Simulation summary

| compound | symmetry | case | functional | result |
|---|---|---|---|---|
| RuBa2H6 | Fm-3m | calculated at 300 K | DFT (r2SCAN) | frequency ω at which the normalized cumulative κ_L of 100 nm grains reaches 50% 68 cm⁻¹; frequency ω at which the normalized cumulative κ_L of 100 nm grains reaches 90% 112 cm⁻¹ |
| Zr3Zn3C | Fd-3m | - | DFT (r2SCAN) | average on-site IFC (Zr) 164 N/m; average on-site IFC (Zn) 93 N/m; average on-site IFC (C) 184 N/m |
| Nd2LiHO3 | Immm | calculated at 300 K | DFT (r2SCAN) | phonon frequency at which cumulative κ_lat reaches 50% of the total 65 cm⁻¹; phonon frequency at which cumulative κ_lat reaches 90% of the total 388 cm⁻¹ |
| silver chromite (AgCrO2) | P2/c | calculated at 600 K | r2SCAN+U | lattice contribution to the thermal conductivity parallel to a 18 W/(m K); lattice thermal conductivity along [010] 18 W/(m K); c-axis lattice thermal conductivity 18 W/(m K) |